Computed values

At the GFN1-xTB (tight binding) level, B2 N1 P1 (space group P3m1, #156) (ε_biax = -0.75% in the (0001) plane) shows an average volume per atom of 8.9 Å3/atom.

At the DFT (PBEsol) level, Ge1 Mo6 Si1 (space group Pm-3, #200) shows an average volume per atom of 14.6 Å3/atom.